{"formula": "trigonal Cu2 Ga1", "sg": "#164", "xc": "PET-OMAD-S (machine-learned potential)", "lowest ω_opt(Γ) (< 0 if imaginary) [cm^-1]": 68.52}
{"formula": "AlB2-type YSi2", "case": "[1-100] axis strained uniaxially by +2.4%", "xc": "SevenNet-0 (machine-learned potential)", "lowest ω_opt(Γ) (< 0 if imaginary) [cm^-1]": -51.19}
{"formula": "cubic ordered Ge0.5Si2.5N4", "sg": "#216", "xc": "r2SCAN", "lowest ω_opt(Γ) (< 0 if imaginary) [cm^-1]": 294.7, "average lattice thermal conductivity at 300 K [W m⁻¹ K⁻¹]": 82.00, "directionally averaged lattice thermal conductivity at 300 K without isotope scattering [W m⁻¹ K⁻¹]": 87.49}
{"formula": "hexagonal Fe1 S1", "sg": "#194", "xc": "HSE06", "lowest ω_opt(Γ) (< 0 if imaginary) [cm^-1]": 162.0}
{"formula": "tetragonal Cr1 N1 Nb1", "sg": "#129", "case": "[001] axis strained uniaxially by -2%", "xc": "HSE06", "lowest ω_opt(Γ) (< 0 if imaginary) [cm^-1]": 147.1}
{"formula": "rhombohedral Mn3 Nb2 Sn1", "sg": "#166", "xc": "PBEsol", "lowest ω_opt(Γ) (< 0 if imaginary) [cm^-1]": 83.21}
{"formula": "LaAgCdSb2", "sg": "P3m1", "case": "+4.5% shear strain between [11-20] and [1-100]", "xc": "HSE06", "lowest ω_opt(Γ) (< 0 if imaginary) [cm^-1]": 44.90}
{"formula": "MnFe2Pt", "sg": "R-3m", "xc": "PBEsol", "remark": "not the ground state", "lowest ω_opt(Γ) (< 0 if imaginary) [cm^-1]": 76.47}
{"formula": "Mg2YSnN", "sg": "P4/mmm", "xc": "PET-OMat-S (machine-learned potential)", "lowest ω_opt(Γ) (< 0 if imaginary) [cm^-1]": 89.28}
{"formula": "cubic Cu2 Mg1 Sc1", "sg": "#225", "case": "+2% biaxial strain parallel to (111), zero out-of-plane strain", "xc": "r2SCAN", "lowest ω_opt(Γ) (< 0 if imaginary) [cm^-1]": 82.53}
{"formula": "rhombohedral Hf1 O6 Sc2 Sr1", "sg": "#148", "xc": "r2SCAN", "lowest ω_opt(Γ) (< 0 if imaginary) [cm^-1]": 108.0, "average high-frequency dielectric constant": 3.493, "static refractive index n(0) averaged over directions": 1.869, "extraordinary minus ordinary refractive index": -0.259}
{"formula": "Ag2BiGaS4", "sg": "I-4", "case": "on the lattice of Ag2BiGaSe4", "xc": "HSE06", "lowest ω_opt(Γ) (< 0 if imaginary) [cm^-1]": 29.78}